## gaseous HfI⁻, triplet, anion of: hafnium monoiodide
ωB97X-D3(BJ) results
Hirshfeld charge on Hf: -0.56 e
Hirshfeld charge on I: -0.44 e
Hirshfeld atomic spin population of hafnium: 1.94
Hirshfeld atomic spin population of iodine: 0.06

## gaseous HfO2, name: hafnium dioxide
ωB97X-D3(BJ) results
Hirshfeld charge on Hf: 1.07 e
Hirshfeld atomic charge of each O: -0.54 e

## gaseous HfBr4, name: hafnium tetrabromide
ωB97X-D3(BJ) results
Hirshfeld charge on Hf: 0.53 e
Hirshfeld atomic charge of each Br: -0.13 e

## gaseous HfFCl⁻, doublet, anion of: chlorofluorohafnium
ωB97X-D3(BJ) results
Hirshfeld charge on Hf: -0.24 e
Hirshfeld charge on F: -0.36 e
Hirshfeld charge on Cl: -0.41 e
Hirshfeld atomic spin population of hafnium: 0.99
Hirshfeld atomic spin population of fluorine: 0.00
Hirshfeld atomic spin population of chlorine: 0.01